DFT results

tetragonal Sm<sub>2</sub>WC<sub>2</sub> (space group No. 136), (001) face by r2SCAN -> work function φ 3.01 eV
trigonal Mg<sub>3</sub>Al<sub>14</sub>O<sub>24</sub> (space group No. 164) by r2SCAN -> mass density 3.61 g/cm3, energy relative to competing phases 38 meV atom⁻¹, cohesive energy of the solid 6.26 eV/atom
rhombohedral Tl<sub>4</sub>RhRu<sub>3</sub>O<sub>14</sub> (space group No. 166) by r2SCAN -> net magnetization μ₀M with unconstrained spin directions 0.00 T, energy gain of the most stable spin configuration, collinear or otherwise, over ferromagnetic alignment 20 meV per magnetic atom
ZrAs2 (space group P4/nmm), (110) surface by r2SCAN -> γ<sub>surf</sub> 0.94 J/m²
monoclinic CrSi<sub>11</sub>O<sub>25</sub> (space group No. 3) by r2SCAN -> mass density 2.30 g/cm3, energy relative to competing phases 68 meV atom⁻¹, cohesive energy of the solid 6.21 eV/atom
cubic Cs<sub>16</sub>Ag<sub>7</sub>In<sub>8</sub>GaCl<sub>48</sub> (space group No. 225) by HSEsol -> atomic volume 28.3 Å³ per atom
tetragonal ordered Mg<sub>0.2</sub>Hg<sub>0.4</sub>Cd<sub>0.4</sub>Se (space group No. 119), (101) face by r2SCAN+rVV10 -> γ<sub>surf</sub> 0.49 J/m²
trigonal Sc<sub>24</sub>Mg<sub>8</sub>B<sub>32</sub>F<sub>3</sub> (space group No. 156) by r2SCAN (remark: the magnetic order is undecided) -> site magnetic moment (max.) 0.11 μB, magnitude of the spin polarization at the Fermi level 4 %
monoclinic nickel(II) metavanadate (space group No. 10) by r2SCAN+U -> calculated bandgap 2.03 eV
RbLiO2 (space group Pnma) by r2SCAN -> E<sub>f</sub> -1.36 eV/atom
triclinic Hf<sub>5</sub>Mo<sub>3</sub>O<sub>19</sub> (space group No. 2) by r2SCAN -> mass density 7.61 g/cm3, energy relative to competing phases 40 meV atom⁻¹, cohesive energy of the solid 6.80 eV/atom
rhombohedral Ta<sub>2</sub>Mo<sub>2</sub>O<sub>11</sub> (space group No. 166) by HSE06 -> calculated direct band gap 4.06 eV
monoclinic LiCuO<sub>2</sub> (space group No. 11), (100) face by r2SCAN+U+rVV10 -> ionisation energy 6.57 eV
trigonal NaSrCaNF<sub>2</sub> (space group No. 156), (11-20) face by r2SCAN -> γ<sub>surf</sub> 0.92 J/m²
orthorhombic B<sub>5</sub>AsP<sub>4</sub> (space group No. 20), (510) face by r2SCAN+rVV10 -> γ<sub>surf</sub> 2.18 J/m²
tetragonal ThZrBi (space group No. 139) by PBEsol -> elastic shear modulus 29 GPa, elastic modulus 79 GPa
rhombohedral Li<sub>24</sub>Hf<sub>12</sub>AsN<sub>23</sub> (space group No. 146) by r2SCAN -> bulk modulus K 129 GPa
monoclinic copper indium selenide (space group No. 10) by r2SCAN+rVV10 -> E<sub>f</sub> -0.45 eV/atom; vs observed: CuInSe2 (I-42d): formation enthalpy = -200 kJ/mol, or -0.52 eV/atom
monoclinic Ac<sub>2</sub>BeO<sub>4</sub> (space group No. 14) by r2SCAN -> atomic volume 13.7 Å³ per atom
orthorhombic Cs<sub>2</sub>NaVTe<sub>4</sub> (space group No. 70) by r2SCAN+rVV10 -> total magnetic moment per atom 0.00 μB per atom
SiNH (space group R3m) by HSE06 -> calculated direct band gap 5.72 eV
monoclinic Ag<sub>2</sub>MgSiSe<sub>3</sub>S (space group No. 8) by HSE06 -> calculated direct band gap 1.99 eV
tetragonal ordered Hg<sub>0.5</sub>Zn<sub>0.5</sub>Te (space group No. 115) by r2SCAN+rVV10 -> elastic shear modulus 18 GPa, elastic modulus 48 GPa
MgAlBO4 (space group Pnma) by HSE06 -> calculated direct band gap 8.41 eV, mass density 3.47 g/cm3, energy relative to competing phases -14 meV atom⁻¹; vs observed: density = 3.52 g/cm³ (sinhalite, single crystal, brownish-green natural gem, highest values found)